Calculated properties

Within transition-state theory on rev-vdW-DF2//r2SCAN+rVV10, the ligand transfer O* + NbCl5 → O-NbCl4* + Cl*, which hands Cl to a top Zn atom (originally bonded to 3 O) on bare (10-10) face of hexagonal wurtzite ZnO (A = 1.34 nm² per surface cell) (remark: not checked against measurements; a higher saddle may lie on the way) is found to have a log10 of the rate constant of crossing the barrier in s⁻¹ (from the adsorbed state, 150 °C) of 10.5, a log10 of the rate constant of crossing the barrier in s⁻¹ (from the adsorbed state, 250 °C) of 11.0 and a log10 of the rate constant of crossing the barrier in s⁻¹ (from the adsorbed state, 350 °C) of 11.3.
The reaction O-H* + (O)2HfCl2* → (O)3HfCl* + HCl (later ligand exchange; following O-H* + HfCl4 → O-HfCl3* + HCl and then O-H* + O-HfCl3* → (O)2HfCl2* + HCl; the grafted Hf is bonded to three O of the surface; one surface proton has also moved) on monoclinic HfO2(001) with a bridging hydroxyl coverage of 7.6 OH/nm² (lateral cell area of 1.06 nm²) was studied in transition-state theory on RPBE//r2SCAN+rVV10 (remark: r2SCAN+rVV10 missed its lab check on barriers; may be largely strain; the products lie above the transition state; the saddle may be that of another motion), where its log10 of the rate constant of crossing the barrier in s⁻¹ (100 °C) equals 4.3, its log10 of the rate constant of crossing the barrier in s⁻¹ (200 °C) equals 6.4, its log10 of the rate constant of crossing the barrier in s⁻¹ (300 °C) equals 7.7 and its log10 of the rate constant of crossing the barrier in s⁻¹ (400 °C) equals 8.7.
The reaction O-H* + HfCl4 → O-HfCl3* + HCl (first ligand exchange) on GaN(0001), with OH on three in four of the top Ga atoms and H2O on the rest (lateral cell area of 1.05 nm²) was studied in transition-state theory on r2SCAN+rVV10 (remark: this method missed its lab check on barriers; other bonds change too; the polar slab has an unscreened field), where its log10 of the rate constant of crossing the barrier in s⁻¹ (from the adsorbed state, 100 °C) equals -1.9, its log10 of the rate constant of crossing the barrier in s⁻¹ (from the adsorbed state, 200 °C) equals 1.1, its log10 of the rate constant of crossing the barrier in s⁻¹ (from the adsorbed state, 300 °C) equals 3.1 and its log10 of the rate constant of crossing the barrier in s⁻¹ (from the adsorbed state, 400 °C) equals 4.5.
Within transition-state theory on rev-vdW-DF2//r2SCAN+rVV10, the reaction Ge-H* + MoO2Cl2 → Ge-MoO2Cl* + HCl (ligand exchange on a hydrogen-ended surface) on Ge(100)-2×1 with both atoms of every dimer capped by a single H (lateral cell area of 1.28 nm²) (remark: not checked against measurements) is found to have a log10 of the rate constant of crossing the barrier in s⁻¹ (from the adsorbed state, 300 °C) of 4.2 and a log10 of the rate constant of crossing the barrier in s⁻¹ (from the adsorbed state, 400 °C) of 5.5.
The reaction SiH2Cl* → SiH2* + Cl* (decomposition of an adsorbed fragment; the group's Cl moves to a surface Si atom that is three or more bonds from its site, and its Si atom bonds to a surface Si atom that is two bonds from its site) at the two atoms of one dimer (Si-SiH2Cl and Si-Cl) on otherwise clean silicon(001)-2×1, strained by +3.0% in-plane (lateral cell area of 2.51 nm²) was studied in transition-state theory on r2SCAN+rVV10 (remark: this method missed its lab check on barriers; a bare dimer is flat rather than buckled in some state; on this stretched face a flat dimer may be lower; the path was followed in a higher electronic state), where its log10 of the rate constant of crossing the barrier in s⁻¹ (from an intermediate, 400 °C) equals 5.8, its log10 of the rate constant of crossing the barrier in s⁻¹ (from an intermediate, 600 °C) equals 7.2, its log10 of the rate constant of crossing the barrier in s⁻¹ (from an intermediate, 800 °C) equals 8.1 and its log10 of the rate constant of crossing the barrier in s⁻¹ (from an intermediate, 1000 °C) equals 8.7.
The reaction SiH2Cl2(g) → SiH2Cl* + Cl* (dissociative adsorption; SiH2Cl goes to the Ge atom and Cl to the Si atom) at the two atoms of one dimer (bare Si and bare Ge) on otherwise H-covered Si(001)-2×1 (2.36 nm² cell) was studied in transition-state theory on r2SCAN+rVV10 (remark: this method missed its lab check on barriers), where its log10 of the rate constant of crossing the barrier in s⁻¹ (from the adsorbed state, 800 °C) equals 11.2 and its log10 of the rate constant of crossing the barrier in s⁻¹ (from the adsorbed state, 1000 °C) equals 11.3.
The reaction H* + H* → H2(g) (recombinative desorption) at the two atoms of one dimer (Si-H and Si-H) on otherwise bare Si0.25Ge0.75(001)-2×1 (lateral cell area of 2.51 nm²) was studied in transition-state theory on r2SCAN+rVV10 (remark: this method missed its lab check on barriers; one random arrangement of the alloy), where its log10 of the rate constant of crossing the barrier in s⁻¹ (300 °C) equals -7.5, its log10 of the rate constant of crossing the barrier in s⁻¹ (400 °C) equals -4.3 and its log10 of the rate constant of crossing the barrier in s⁻¹ (500 °C) equals -2.0.
The reaction N-H* + Hf(NMe2)4 → N-Hf(NMe2)3* + HNMe2 (first ligand exchange) on amorphous Si3N4 with 4.3 NH2 and 4.3 NH per nm² (lateral cell area of 1.16 nm²) was studied in transition-state theory on r2SCAN+rVV10 (remark: this method missed its lab check on barriers; a more strongly bound state lies off this path; its edge-sharing tetrahedra may be unusually reactive; one patch of a glass that a learned potential made), where its log10 of the rate constant of crossing the barrier in s⁻¹ (from the adsorbed state, 100 °C) equals 8.4, its log10 of the rate constant of crossing the barrier in s⁻¹ (from the adsorbed state, 200 °C) equals 9.2, its log10 of the rate constant of crossing the barrier in s⁻¹ (from the adsorbed state, 300 °C) equals 9.8 and its log10 of the rate constant of crossing the barrier in s⁻¹ (from the adsorbed state, 400 °C) equals 10.2.